* cubic MgO (Fm3̄m), F–Ti defect pair (FO–TiMg), charge +1, spin 1, about C4v symmetry, nucleus: Ti with 5 O at 2.13 to 2.16 Å and 1 F at 2.24 Å, part of the defect and with the most spin: r2SCAN on HSE06 geometries (remark: transition-metal guests' couplings missed their lab check; much of the isotropic part may be the PAW potential's error; the orbital term is left out, and may be large; in a test radical the isotropic part was over 25% off the all-electron value) isotropic HFCC of titanium-47 25.1 MHz
* anatase TiO₂ (I4₁/amd), Ti-site Cr (CrTi), charge 0, spin 1, about C2v symmetry, nucleus: Ti with 6 O at 1.94 to 1.98 Å, 3.75 Å from the atom with the most spin, mean of 2 alike: DFT-HSE06 (remark: hardly checked against measurements for such a metal) isotropic HFCC of titanium-47 0.74 MHz, dipolar hyperfine constant T for ⁴⁷Ti (A∥ = a_iso + 2T) -0.07 MHz
* antiferrodistortive TiSrO₃, Ti-site W (WTi), charge +1, spin 1/2, about C1 symmetry, nucleus: Ti with 6 O at 1.89 to 2.00 Å, 3.92 Å from the atom with the most spin: DD-PBE0 on HSE06 geometries (remark: hardly checked against measurements for such a metal; much of the isotropic part may be the PAW potential's error; some of the distortion may be the host's own; the orbital term is left out, and may be large) isotropic HFCC of titanium-47 4.32 MHz
* A-La₂O₃, La-site Ti (TiLa), charge +2, spin 1/2, about Cs symmetry, nucleus: Ti with 4 O at 1.82 to 1.84 Å, part of the defect, 3.32 Å from the atom with the most spin: PBEsol on HSE06 geometries (remark: transition-metal guests' couplings missed their lab check) isotropic HFCC of titanium-47 -0.11 MHz, dipolar hyperfine constant T for ⁴⁷Ti (A∥ = a_iso + 2T) -0.20 MHz
* 3C-GaP, Ga-site Ti (TiGa), charge 0, spin 1/2, about D2 symmetry, nucleus: Ti with 4 P at 2.42 to 2.43 Å, part of the defect and with the most spin: PBEsol on HSE06 geometries (remark: transition-metal guests' couplings missed their lab check; another electronic state than HSE06's; much of the isotropic part may be the PAW potential's error; the orbital term is left out, and may be large) isotropic HFCC of titanium-47 15.8 MHz
* monoclinic HfO₂, Lu–Ti defect pair (LuHf–TiHf), charge +2, spin 3/2, about C1 symmetry, nucleus: Ti with 7 O at 1.83 to 2.21 Å, part of the defect, 2.12 Å from the atom with the most spin: r2SCAN on HSE06 geometries (remark: transition-metal guests' couplings missed their lab check; much of the isotropic part may be the PAW potential's error; the orbital term is left out, and may be large; in a test radical the isotropic part was over 25% off the all-electron value) isotropic HFCC of titanium-47 3.03 MHz
* ZrHfO₄ (Pc), La–Ti defect pair (LaZr–TiHf), polar orthorhombic phase, Hf and Zr in alternate (001) planes, charge 0, spin 1/2, about C1 symmetry, nucleus: Ti with 7 O at 1.82 to 2.59 Å, part of the defect, 2.59 Å from the atom with the most spin: DFT-HSE06 (remark: transition-metal guests' couplings missed their lab check; a lower, rearranged state exists) isotropic HFCC of titanium-47 2.17 MHz, dipolar hyperfine constant T for ⁴⁷Ti (A∥ = a_iso + 2T) 0.28 MHz
* tetragonal HfSiO₄ (I4₁/amd), Ti–vacancy defect pair (TiHf–VHf), charge -1, spin 1/2, about C1 symmetry, nucleus: Ti with 7 O at 1.81 to 2.15 Å, part of the defect, 4.0 Å from the atom with the most spin: DD-PBE0 on HSE06 geometries (remark: transition-metal guests' couplings missed their lab check; this charge is never the stable one) isotropic HFCC of titanium-47 -0.01 MHz, dipolar hyperfine constant T for ⁴⁷Ti (A∥ = a_iso + 2T) -0.06 MHz
* β-Si3N4 (P63/m), C on Si's site next to Ti on Si's site, charge -3, spin 1/2, about C1 symmetry, nucleus: Ti with 4 N at 1.91 to 2.07 Å, part of the defect and with the most spin: r2SCAN on HSE06 geometries (remark: transition-metal guests' couplings missed their lab check; much of the isotropic part may be the PAW potential's error; the orbital term is left out, and may be large; in a test radical the isotropic part was over 25% off the all-electron value) isotropic HFCC of titanium-47 32.1 MHz
* zinc-blende GaAs (F-43m), Ti on Ga's site, charge -1, spin 1, about Td symmetry, nucleus: Ti with 4 As at 2.54 Å, part of the defect and with the most spin: r2SCAN on HSE06 geometries (remark: transition-metal guests' couplings missed their lab check; much of the isotropic part may be the PAW potential's error; the orbital term is left out, and may be large; in a test radical the isotropic part was over 25% off the all-electron value) isotropic HFCC of titanium-47 -5.41 MHz